| crystal | space group | system | theory | remark | energy of substitution [eV] |
|---|---|---|---|---|---|
| Na2LiAu3 | P63/mmc | Mg substituting for Na, 1 in 12 | r2SCAN+SOC | doubtful: it includes the strain energy of another functional's geometry | 0.1 |
| scheelite-type BaWO4 | - | ruthenium-on-tungsten substitution (RuW), sublattice concentration 1/4 | HSE06 | - | 6.4 |
| Sc4CuC2Sb | No. 187 | arsenic-on-antimony substitution (AsSb), sublattice concentration 1/4 | PBEsol | - | -0.1 |
| ThSi2-type YSi2 | - | lead-on-silicon substitution (PbSi), sublattice concentration 1/20 | PBEsol | - | 1.7 |
| TiMo3Se7Te | No. 1 | bismuth-on-selenium substitution (BiSe) (site 3 of 7), sublattice concentration 1/14 | PET-MAD-S 1.6 (machine-learned potential) | doubtful: it includes the strain energy of another functional's geometry | 1.7 |
| TaRhAl2 | No. 123 | titanium-on-tantalum substitution (TiTa), sublattice concentration 1/8 | PBEsol | - | -0.4 |
| Pt2Pd3 | I4/mmm | Li substituting for Pd (next to 8 Pd and 4 Pt), 1 in 15 | PBEsol | - | -1.1 |
| Mg2LaZn3 | No. 191 | cadmium-on-magnesium substitution (CdMg), sublattice concentration 1/12 | HSE06 | - | -0.2 |
| TaCo3 | No. 194 | rhodium-on-cobalt substitution (RhCo), sublattice concentration 1/18 | HSE06 | doubtful: it includes the strain energy of another functional's geometry | -1.1 |
| Ca2MgPt4Al3 | No. 115 | silver-on-magnesium substitution (AgMg), sublattice concentration 1/4 | PET-OMAD-S (machine-learned potential) | - | 0.9 |
| ordered In0.375Ga0.625P0.25As0.75 | No. 8 | selenium-on-arsenic substitution (SeAs) (site 2 of 6), sublattice concentration 1/18 | LDA | doubtful: it includes the strain energy of another functional's geometry | 0.1 |
| MgSc2Zn | P4mm | Ga substituting for Zn, 1 in 8 | HSE06 | - | -0.5 |
| Ba2AuO2Br | No. 166 | tellurium-on-bromine substitution (TeBr), sublattice concentration 1/4 | HSE06 | doubtful: it includes the strain energy of another functional's geometry | 3.4 |
| ZrSnS3Se | No. 156 | lead-on-tin substitution (PbSn) (site 1 of 2), sublattice concentration 1/6 | rev-vdW-DF2 | - | 1.3 |
| Ag4CuIn | No. 123 | palladium-on-silver substitution (PdAg) (13-fold site), sublattice concentration 1/16 | r²SCAN | - | -0.5 |
| Y2C3N6 | C2/m | Al substituting for C (site 1 of 2), 1 in 9 | r²SCAN | - | 1.8 |
| Sc6RhAs2 | No. 157 | titanium-on-scandium substitution (TiSc) (12-fold site), sublattice concentration 1/18 | PET-OMAD-S (machine-learned potential) | - | 0.3 |
| PdNi2Si4 | No. 166 | gallium-on-silicon substitution (GaSi) (9-fold site), sublattice concentration 1/16 | r²SCAN | - | -0.1 |
| Hf2S | P63/mmc | V substituting for Hf, 1 in 16 | PBEsol | - | 1.4 |
| ordered SnS1.5Te0.5 | No. 6 | germanium-on-tin substitution (GeSn) (site 2 of 4), sublattice concentration 1/8 | HSE06+D3(BJ) | - | 1.0 |
| NaBi2TaO6 | R3 | Zr substituting for Ta, 1 in 4 | HSE06 | - | 0.7 |
| Ba2SnBiO6 | No. 225 | iron-on-bismuth substitution (FeBi), sublattice concentration 1/4 | MS-PBEl | doubtful: it includes the strain energy of another functional's geometry | -0.3 |
| Mg2Cd2S3Se | P3m1 | Hg substituting for Cd (next to 1 S and 3 Se), 1 in 8 | LDA | - | 0.8 |
| A15 Ti3Pt | - | silver-on-platinum substitution (AgPt), sublattice concentration 1/8 | PBEsol | - | 2.5 |
| La2Cu9Mn3P7 | No. 174 | antimony-on-phosphorus substitution (SbP) (next to 3 Cu and 6 Mn), sublattice concentration 1/14 | r²SCAN | not the ground state | 1.3 |
| MnSn2 | No. 140 | tantalum-on-manganese substitution (TaMn), sublattice concentration 1/8 | r²SCAN | doubtful | 0.3 |
| ordered In0.5Ga0.5S0.5Se0.5 | No. 12 | aluminum-on-gallium substitution (AlGa), sublattice concentration 1/6 | LDA | doubtful: it includes the strain energy of another functional's geometry | -0.6 |
| La2Sc4Ge3O2 | No. 139 | carbon-on-oxygen substitution (CO), sublattice concentration 1/6 | BEEF-vdW | doubtful: it includes the strain energy of another functional's geometry | 5.3 |
| Cs4Cu2SbBi | No. 38 | zinc-on-copper substitution (ZnCu), sublattice concentration 1/8 | PBEsol | - | 0.2 |
| MgSnPAs | No. 24 | calcium-on-magnesium substitution (CaMg), sublattice concentration 1/10 | PBEsol | - | -0.4 |
| LaRhP | No. 109 | barium-on-lanthanum substitution (BaLa), sublattice concentration 1/10 | r2SCAN+SOC | doubtful: it includes the strain energy of another functional's geometry | 1.6 |
| D011 NiAl3 | - | gallium-on-nickel substitution (GaNi), sublattice concentration 1/8 | HSE06 | - | 2.4 |